InGaZnO₄ with an amorphous structure, O atom (bonded to 1 In, 1 Ga and 2 Zn at 1.84 to 2.33 Å), defect-free, quenched sample 2 | r2SCAN with semicore states (remark: such values missed their lab check; a learned potential made the glass) | electric quadrupole coupling constant C_Q of the O-17 nucleus -2.82 MHz